DFT results

* CdZn2In2O6 (R3m), +3% biaxial strain in the (11-20) plane: r2SCAN (remark: doubtful: two programs disagree under PBEsol) E_strained − E_unstrained 13.55 meV/atom
* Al2As3In3Sb2 (R3m), +3% (10-10) biaxial strain: HSE12s+SOC E_strained − E_unstrained 17.86 meV/atom, average in-plane stress (tensile positive) 3.231 GPa
* AtH4N (Imm2), +2% (001) biaxial strain: r2SCAN E_strained − E_unstrained 0.794 meV/atom, average in-plane stress (tensile positive) 0.352 GPa
* Al2InN4Y (I-4), +4.5% (001) biaxial strain: PET-OMAD-S+D3(BJ) (machine-learned potential) E_strained − E_unstrained 13.10 meV/atom, average in-plane stress (tensile positive) 2.842 GPa
* Al4FeMn3 (P4/mmm), (110) biaxial strain, ε_∥ = +3%, ε_⊥ = 0: SevenNet-0 (machine-learned potential) E_strained − E_unstrained 18.93 meV/atom, average in-plane stress (tensile positive) 6.978 GPa
* 3C-CSi, +1% (110) biaxial strain: PBEsol E_strained − E_unstrained 3.562 meV/atom, average in-plane stress (tensile positive) 5.438 GPa
* Mo4W5 (P-3m1), under +4.5% shear between [1-100] and [0001]: r²SCAN+rVV10+SOC (remark: doubtful) E_strained − E_unstrained 15.38 meV/atom
* monoclinic Ba2BiO6Ta, +3% (100) biaxial strain: PET-OMat-S (machine-learned potential) E_strained − E_unstrained 21.67 meV/atom, average in-plane stress (tensile positive) 6.700 GPa
* ZnGa2GeN4 (I-42m), +4.5% biaxial strain in the (001) plane: PBEsol E_strained − E_unstrained 31.13 meV/atom, average in-plane stress (tensile positive) 9.435 GPa
* Br5GaK4 (I4), (001) biaxial strain, ε_∥ = +3%, ε_⊥ = 0: LDA E_strained − E_unstrained 7.839 meV/atom, average in-plane stress (tensile positive) 1.433 GPa
* 2H-Se2W, under +2.25% shear between [1-100] and [11-20]: GFN1-xTB (tight binding) E_strained − E_unstrained 2.362 meV/atom, τ_shear 1.780 GPa
* HKRb2Te (P4/mmm), +3% uniaxial deformation along [100], cell otherwise fixed: PBEsol E_strained − E_unstrained 2.947 meV/atom, axial stress under uniaxial loading (tensile positive) 0.932 GPa
* h-BN (P63/mmc), +2.4% biaxial strain in the (0001) plane: LDA E_strained − E_unstrained 32.16 meV/atom, average in-plane stress (tensile positive) 24.96 GPa
* ordered Zr0.5Ti0.5O2 (C2), (001) biaxial strain, ε_∥ = +3%, ε_⊥ = 0: MS-PBEl E_strained − E_unstrained 22.37 meV/atom, average in-plane stress (tensile positive) 8.426 GPa
* InN3Sc2 (P-3m1), -1.2% (0001) biaxial strain: TM E_strained − E_unstrained 5.483 meV/atom, average in-plane stress (tensile positive) -5.774 GPa
* Ba3In2O6 (I4/mmm), under +3% shear between [110] and [001]: BEEF-vdW E_strained − E_unstrained 1.897 meV/atom, τ_shear 1.116 GPa
* Al4N3P (Cm), under +0.75% shear between [010] and [100]: GAM E_strained − E_unstrained 0.202 meV/atom, τ_shear 0.675 GPa
* In2SSn (I-42d), +0.75% (001) biaxial strain: HSE06 E_strained − E_unstrained 0.769 meV/atom, average in-plane stress (tensile positive) 0.497 GPa
* ISeY (Pmmn), -3% (001) biaxial strain: MACE-MPA-0+D3(BJ) (machine-learned potential) E_strained − E_unstrained 14.41 meV/atom, average in-plane stress (tensile positive) -2.261 GPa
* Al2SSe2 (Cc), -1% (010) biaxial strain: LDA E_strained − E_unstrained 1.214 meV/atom, average in-plane stress (tensile positive) -0.802 GPa
* Ga2Se2Te (I4_1md), (110) biaxial strain, ε_∥ = -4.5%, ε_⊥ = 0: r2SCAN E_strained − E_unstrained 24.19 meV/atom, average in-plane stress (tensile positive) -3.296 GPa
* Sc2FeRuIn2 (Amm2), +1.2% uniaxial strain along [100]: LDA E_strained − E_unstrained 1.298 meV/atom, axial stress under uniaxial loading (tensile positive) 2.002 GPa
* beta-Li3Sb, under +3.6% shear between [110] and [001]: AM05 E_strained − E_unstrained 3.197 meV/atom, τ_shear 1.817 GPa
* As2OSSe (P1), -0.8% (010) biaxial strain: rVV10 E_strained − E_unstrained 0.272 meV/atom, average in-plane stress (tensile positive) -0.255 GPa
* HgK2Se4Si (I-42m), [001] axis strained uniaxially by +2.4%: r2SCAN E_strained − E_unstrained 3.578 meV/atom, axial stress under uniaxial loading (tensile positive) 1.732 GPa
* O7Si2SrZr (C2), +1% (001) biaxial strain: rigid-ion Morse (force field) E_strained − E_unstrained 1.615 meV/atom, average in-plane stress (tensile positive) 1.970 GPa
* delafossite AgInO2 (R-3m), [11-20] axis strained uniaxially by -1%: rSCAN E_strained − E_unstrained 0.765 meV/atom, axial stress under uniaxial loading (tensile positive) -1.435 GPa
* β-GaN, under +3.6% shear between [110] and [001]: r2SCAN E_strained − E_unstrained 7.503 meV/atom, τ_shear 5.755 GPa
* MgZn3Te4 (P-43m), +3% biaxial strain in the (110) plane: PBEsol E_strained − E_unstrained 13.29 meV/atom, average in-plane stress (tensile positive) 2.387 GPa
* zinc-blende BeS (F-43m), +2% biaxial strain in the (110) plane: PBEsol E_strained − E_unstrained 7.457 meV/atom, average in-plane stress (tensile positive) 4.163 GPa
* orthorhombic perovskite InO3Y, +1.6% (010) biaxial strain: r²SCAN+D3(BJ) E_strained − E_unstrained 5.099 meV/atom, average in-plane stress (tensile positive) 3.912 GPa
* ordered Hg0.25Cd0.75O (Pmmm), +3% uniaxial deformation along [010], cell otherwise fixed: r2SCAN E_strained − E_unstrained 6.389 meV/atom, axial stress under uniaxial loading (tensile positive) 4.967 GPa